First-principles data

With HSE06, we obtain for AgCdGaTe3 (space group C2221) a calculated smallest direct band-gap energy Eg,dir of 1.23 eV and a calculated band gap including spin-orbit coupling of 0.98 eV.
Calculations on La2Si3O9 (space group P63/m, no. 176) with HSE06 yield a calculated smallest direct band-gap energy Eg,dir of 6.32 eV.
Calculations on Hg3ZnS4 (space group I-42m, no. 121) with HSE06 yield a calculated smallest direct band-gap energy Eg,dir of 1.01 eV.
With HSE06, we obtain for MgHg4Se5 (space group I-4, no. 82) a calculated smallest direct band-gap energy Eg,dir of 0.58 eV.